First-principles data

r2SCAN+rVV10 gives a SrHfO3(010)/Sr3Sn2O7(100) stack a work of separation of 2.86 J/m², a shortest distance across of 2.07 Å and an interface dipole of 1.53 eV.
r2SCAN+rVV10 with HSE06 band edges predicts that BaMg2Bi2(0001) with a Li2O(111) overlayer, lattice match 2 has a valence offset (film less substrate) of -3.37 eV and a conduction offset (film less substrate) of 2.73 eV.
r2SCAN predicts that tetragonal Hf6ZnAl2 (I4/mmm, No. 139) has a bulk modulus of 116 GPa.
r2SCAN+rVV10 predicts that a LaOCl(001)/Mg3NF3(100) stack has a work of separation of 0.568 J/m², a shortest distance across of 2.54 Å and an interface dipole of -0.339 eV.
r2SCAN+rVV10 with HSE06 band edges gives CdTe(110) with a CuBr(110) overlayer a valence offset (film less substrate) of 0.247 eV and a conduction offset (film less substrate) of 1.14 eV.
r2SCAN+rVV10 with HSE06 band edges gives InSe(0001) (P63/mmc) with a LiF(100) overlayer a valence offset (film less substrate) of -3.43 eV and a conduction offset (film less substrate) of 7.30 eV.
r2SCAN+rVV10 gives a Ti3Al(10-10)/MgO(100) stack a shortest distance across of 2.09 Å and an interface dipole of 1.98 eV.
r2SCAN+rVV10 with HSE06 band edges predicts that AgGaS2(110) with a MgSiAs2(110) overlayer has a valence offset (film less substrate) of 0.799 eV and a conduction offset (film less substrate) of 0.285 eV.
r2SCAN+rVV10 with HSE06 band edges predicts that Si(110) with a Li3Sb(110) overlayer has a valence offset (film less substrate) of 0.161 eV and a conduction offset (film less substrate) of 0.0738 eV.
r2SCAN predicts that TiSi3 on a-HfO2 (remark: a learned potential made the glass) has a work function of the parted electrode of 4.32 eV and a unrelaxed work of separation of 1.82 J/m².
r2SCAN+rVV10 predicts that I-42d ZnGeP2(100) on I-42d CuBSe2(101) has a work of separation of 1.17 J/m², a shortest distance across of 2.18 Å and an interface dipole of -0.131 eV.
r2SCAN+rVV10 predicts that a Ti2O(0001)/hexagonal C(0001) stack, lattice match 2 has a work of separation of 2.36 J/m², a shortest distance across of 2.20 Å and a contact potential of 0.536 eV.
r2SCAN+rVV10 predicts that a cubic C(110)/ScAlN2(110) [wurtzite (10-10)] stack, lattice match 2 has a shortest distance across of 1.38 Å.
r2SCAN+rVV10 with HSE06 band edges predicts that Ta2O5(111) with a hexagonal CdS(11-20) overlayer has a valence offset (film less substrate) of 1.42 eV and a conduction offset (film less substrate) of -1.07 eV.
r2SCAN+rVV10 predicts that a TbAs(100)/LiI(100) stack has a shortest distance across of 2.66 Å and an interface dipole of 0.0742 eV.
r2SCAN+rVV10 gives Im-3m Mo(100) on Pm-3m BaZrO3(100) (remark: this method failed a lab check: work of separation) a work of separation of 2.15 J/m².